crystal, symmetry, case, functional, remark, result
the gas-phase ligand exchange NbF5 + AlCl3 → NbClF4 + AlCl2F, -, -, ωB97X-D3(BJ), -, "internuclear separation of the reacting Nb–F bond in the first reactant 1.87 angstrom; MBO of the reacting Nb–F bond in reactant 1 0.93; q_Hirshfeld(Nb) in the first reactant 1.16 e; bond distance d(Al–Cl) (reactant 2, reacting bond) 2.07 angstrom; Mayer bond order of the second reactant's reacting aluminum–chlorine bond 1.27; Hirshfeld charge on Al in the second reactant 0.54 e"
SiO2 on Si3N4, -, "N vacancy (charge +1; 4.6 Å into the amorphous Si3N4 from the interface; nearest its centre are Si at 1.3 Å, Si at 1.6 Å and N at 2.4 Å) in a stack", PBEsol on HSE06 geometries, atoms' shifts narrowly missed their lab check; one small model of the interface, "initial-state Si 2p XPS shift produced by the defect at a single atomic site 1.3 Å from its center 0.43 eV; initial-state Si 2p XPS shift produced by the defect at a single atomic site 1.6 Å from its center 0.24 eV; initial-state ΔBE(N 1s) due to the defect (single atom, lower ΔBE of 2 site types 2.4 Å from defect center) 0.33 eV; defect-induced initial-state N 1s binding-energy shift for one atom 2.4 Å from the defect center (higher-valued of 2 site types at that distance) 0.80 eV; initial-state ΔBE(N 1s) due to the defect (single atom, 3rd highest ΔBE of 3 site types 2.6 Å from defect center) 0.20 eV; initial-state ΔBE(N 1s) due to the defect (single atom, 2nd highest ΔBE of 3 site types 2.6 Å from defect center) 0.33 eV"
"Mo(110)-(2×1)-O (θ = 1/2, 3-fold hollow sites)", -, "surface Mo atom (bonded to 2 O and 10 Mo, and to C of the adsorbate; 1.2 Å below the adsorbate-free surface's top heavy atom; one of 2 alike) beside reacted Mo(CO)6 (split into C5MoO5 (on Mo and O) and CO (on Mo)), 0.89 nm⁻² coverage", PBEsol ΔSCF on r²SCAN+rVV10 geometries, "its lab check passed, but had no case like this; other products may be lower", "EB(Mo 3d5/2) (EF = 0, calibrated to one experimental line) 228.14 eV; Mo 3d5/2 binding energy shift relative to the substrate peak 0.25 eV"
clean ruthenium (0001) surface, -, "reaction RuO4 → RuO3* + O* at a full inhibitor layer of methanesulfonic acid (bound by MeSO3H → CH3SO3* + ½ H2; 5.7 per nm²), in-plane cell area 1.57 nm²", rev-vdW-DF2//r²SCAN+rVV10, "not checked against measurements; includes a rearrangement of the surface; the inhibitors move aside, over an unknown barrier; the top may be a constrained point on the way into the layer", "transition-state energy relative to the separated reactants 0.99 eV; shift of the transition-state energy by the inhibitor, inhibited less uninhibited surface, each at its best site 5.53 eV"
"AlN with 16.7% cation-site La doping in the layered-hexagonal (h-BN-type) phase, layers held planar", -, "in-plane lattice fixed to that of wurtzite (0001) at +2% biaxial strain, one Al40La8N48 special quasirandom structure", r²SCAN+rVV10, -, mean atomic charge of Al from Bader analysis 2.49 e; mean atomic charge of La from Bader analysis 1.82 e; mean atomic charge of N from Bader analysis -2.38 e
gaseous RuF2(OH)⁻, -, "quintet, anion of: difluoro(hydroxo)ruthenium", ωB97X-D3(BJ), a ground state's spin is unsure, shortest distance from the central ruthenium atom to a ligand fluorine atom 1.986 angstrom; max. central atom-ligand distance d(Ru-F) 2.055 angstrom; d(Ru–O) 1.995 angstrom; ∠F–Ru–F 111 °; min ∠F-Ru-O 101 °; maximum F-Ru-O angle 147 °
amorphous gallium-zinc oxide (1:5 Ga:Zn), -, "O atom (of a hydroxyl; neighbours Zn at 1.99 Å (which has 4 O), Zn at 2.09 Å (4 O), Zn at 2.10 Å (4 O); H at 0.968 Å; 0.97 Å from the defect) at interstitial H (charge +1; as a hydroxyl; nearest metals Zn at 2.4 Å, Zn at 2.6 Å, Zn at 2.6 Å, Zn at 3.0 Å and Ga at 3.0 Å)", HSE06 ΔSCF on r²SCAN geometries, "a learned potential made the glass; without the cell's charged background, about 0.2 eV higher per unit of positive charge", ΔEB(O 1s) with respect to the pristine-film O average 2.10 eV
gas-phase dissociation GaH2(OiPr)⁺ → GaH(OiPr)⁺ + H, -, -, ωB97M-V//ωB97X-D3(BJ), not checked against measurements, ΔE_diss(0 K) 1.06 eV
gas-phase reaction [Ga(CF3)3]2 → 2 Ga(CF3)3, -, -, ωB97M-V//PBE0-D3(BJ), the dimer is a loose pair, Δ_dissH(298 K) 89.2 kJ/mol; ΔG_rxn at 298 K and 1 bar 29 kJ/mol; ΔG_rxn at 500 K and 1 bar -13 kJ/mol; ΔG_rxn at 700 K and 1 bar -55 kJ/mol
amorphous InGaZnO4, -, "O atom (bonded to 2 Ga and 1 Zn at 1.80 to 1.92 Å), defect-free, quenched sample 8", LAK on r²SCAN geometries, such values missed their lab check; a learned potential made the glass, C_Q(¹⁷O) 3.98 MHz
gaseous YCl3(AsH3), -, name: (arsine)trichloroyttrium, B2GP-PLYP-D3(BJ)//ωB97X-D3(BJ), not checked against measurements, vertical ionisation energy (VIE) 10.87 eV; adiabatic ionisation potential (AIP) 9.65 eV; vertical electron affinity EA_v 0.40 eV; EA_ad 0.98 eV; first VDE of the corresponding monoanion 1.39 eV
c-Si, -, "yttrium interstitial, overall spin moment 0 μB when the defect charge is +3, 1 μB when it is +2", HSE06, such energies were too low in their lab check, "vertical emission energy for radiative capture of an electron by the defect in charge state +3 0.82 eV; E_opt (vertical), electron photoionization to the conduction band from charge +2 0.95 eV; vertical luminescence energy for valence-band hole capture, initial defect charge +2 0.19 eV; vertical hole photoionization energy of the defect in charge state +3 0.32 eV"
O at an interstitial site in amorphous In-Ga oxide (In:Ga = 1:1 at. ratio), -, "site geometry at q = 0: peroxide, O(1)–Ga 1.92 Å, O(1)–In 2.27 Å, O(2)–Ga 1.91, 2.05 Å", HSE06, "a learned potential made the glass; not checked against measurements, and a related check on crystals missed; one site in one model", E(0/2−) - E_VBM 1.98 eV
OH-terminated amorphous SiO2 (4.1 OH nm⁻²), -, "trimethylaluminium adsorbed on a full inhibitor layer of (dimethylamino)trimethylsilane (bound by SiMe3(NMe2) + H* → SiC3H9* + C2H7N; 2.8 per nm²), less one molecule per cell,, in-plane cell area 1.45 nm²", r²SCAN+rVV10, one patch of a glass that a learned potential made; the slab has a lower form, "minimum interatomic distance between Al of the adsorbed molecule and O of the substrate surface 2.02 angstrom; Δz of the precursor's Al from the undisturbed layer's top heavy atom, positive above it -0.3 angstrom; Q_Bader(adsorbate) 0.02 e"
InP, No. 216, "1/2[1-10](111) slip, shuffle set, normal strain of −3% (negative = compressive), energies as enthalpies at that constant normal stress", HSE06 on r²SCAN geometries, not checked against measurements, "unstable stacking energy, atoms relaxed only perpendicular to the fault plane 1048 mJ/m²"
OH-terminated amorphous Al2O3 (7.2 OH nm⁻²), -, "reaction Ru(dmbd)(CO)3 → Ru(dmbd)(CO)2* + CO (Ru(dmbd)(CO)3 = tricarbonyl(2,3-dimethylbutadiene)ruthenium), 1.11 nm² periodic slab, gas held at 10 Pa", transition-state theory on ωB97M-V//r²SCAN+rVV10, r2SCAN+rVV10 missed its lab check on sticking probabilities; one patch of a glass that a learned potential made; the slab has a lower form, "log10(r_net / s⁻¹) per site at 150 °C, competing reactions neglected -7.7; log10(r_net / s⁻¹) per site at 250 °C, competing reactions neglected -6.6; log10(r_net / s⁻¹) per site at 350 °C, competing reactions neglected -5.7; log10(r_net / s⁻¹) per site at 450 °C, competing reactions neglected -5.1"
"(Gd_Hf, V_O) defect pair at the 180° domain wall parallel to (010) in the polar orthorhombic Pca2₁ phase of HfO2", -, "Pbca-like DW, reversed tetragonal mode, in-register polar layers, q = +1, pair at nonpolar parent positions (0, 0, 0) and (0.25, -0.25, -0.25), O site (CN = 3), ADW = 53 Å² per pair, DW motion via the through-cation-plane O path", r²SCAN on r²SCAN+rVV10 geometries, not checked against measurements, "barrier to domain-wall motion in the defect-free reference, same wall area 0.856 eV"
gas-phase AlH(NCO) fragmenting into Al(NCO) and atomic hydrogen, -, -, r²SCAN-D4//ωB97X-D3(BJ), not checked against measurements, bond cleavage energy at 0 K 1.82 eV
"freestanding Hf0.5Zr0.5O2 membrane with (110) faces and 8 cation layers, derived from the monoclinic P21/c polymorph", -, "alternating Hf and Zr planes, -3% biaxial strain, clean surfaces", r²SCAN+rVV10, not checked against measurements, ⟨d_bond⟩ in cation layer 7 from the higher-E_vac face 2.111 angstrom; ⟨d_bond⟩ in cation layer 8 from the higher-E_vac face 2.050 angstrom
gas-phase dissociative electron attachment e⁻ + HfCl2(NEt2) → HfCl2⁻ + NEt2, -, -, B2GP-PLYP-D3(BJ)//ωB97X-D3(BJ), not checked against measurements, reaction threshold energy from thermochemistry at 0 K 2.86 eV
bare monoclinic ZrO2(-111), -, "ordered monolayer of the carboxylic acid C13H26O2 (R-COOH → RCOO* + H*, R = dodecyl, H* on a surface anion), 2.25 molecules per nm², 1 per cell", rev-vdW-DF2, this kind of calculation missed its lab check; such tilts were far too large, chain tilt θt away from the perpendicular to the surface 68 °
oxygen vacancy after F addition in the near-interface region of Al2O3 (amorphous) on In2O3(001) (bixbyite), -, "in bixbyite In2O3, 4.7 Å from interface 1", HSE06, one site in one model; shallow levels aren't counted, energetically favoured charge state throughout the energy gap of In2O3 in the bixbyite structure 1 e
elementary step Ti(NH3)F3* → TiF3* + NH3* on TiN(100) with mixed N/Ti termination, -, -, harmonic transition-state theory on optB88-vdW//rev-vdW-DF2, the same calculation in rev-vdW-DF2 missed its lab check on barriers, "log10(k1/s⁻¹), forward step, T = 200 °C 4.7; log10(k1/s⁻¹), forward step, T = 300 °C 6.3; log10(k1/s⁻¹), forward step, T = 400 °C 7.4; log10(k_rev/s⁻¹) at 300 °C, per site at unit coverages 9.1"
N on Si's site near the interface of SiO2 on Si(001), -, 2.8 Å from interface 1 on the Si side, HISS, one site in one model; shallow levels aren't counted; includes a wider rearrangement of the stack, preferred charge state for a Fermi level at the Si valence-band edge 1 e; defect charge state with the Fermi level at the Si conduction band edge -1 e